According to optB88-vdW on rev-vdW-DF2 geometries, an ordered monolayer of the phosphonic acid C6H7O3P (R-PO(OH)2 → RPO3H* + ½ H2, R = phenyl) on uncoated θ-TaN(0001) whose outermost layer is Ta (4.48 molecules per nm², 2 per cell) (remark: not checked against measurements; noisy by about 0.05 eV) has a substrate workfunction (WF) before SAM deposition of 5.26 eV.
According to optB88-vdW on rev-vdW-DF2 geometries, an ordered monolayer of the phosphonic acid C4H11O3P (R-PO(OH)2 → RPO3H* + ½ H2, R = butyl) on bare Cu(110) (4.46 molecules per nm², 2 per cell) (remark: not checked against measurements; noisy by about 0.05 eV) has a substrate workfunction (WF) before SAM deposition of 4.74 eV.
At the optB88-vdW on rev-vdW-DF2 geometries level, an ordered monolayer of the carboxylic acid C12H22O2 (R-COOH → RCOO* + ½ H2, R = undec-10-enyl) on clean W(110) (3.54 molecules per nm², 1 per cell) (remark: not checked against measurements; noisy by about 0.05 eV) shows a substrate workfunction (WF) before SAM deposition of 5.06 eV.
At the optB88-vdW on rev-vdW-DF2 geometries level, an ordered monolayer of the carboxylic acid C8H8O2 (R-COOH → RCOO* + ½ H2, R = benzyl) on bare Ag(111) (3.97 molecules per nm², 2 per cell) (remark: not checked against measurements; noisy by about 0.05 eV) shows a substrate workfunction (WF) before SAM deposition of 4.80 eV.